First-principles data

Ti at a Σ = 11 (332)[1-10] symmetric tilt GB in body-centred cubic Mo, solute coverage of one atom per 0.93 nm² | DFT-r2SCAN (remark: not checked against measurements) | E_seg^FS (substitutional site in bulk Mo → as-cleaved surface site, negative = bound) 0.05 eV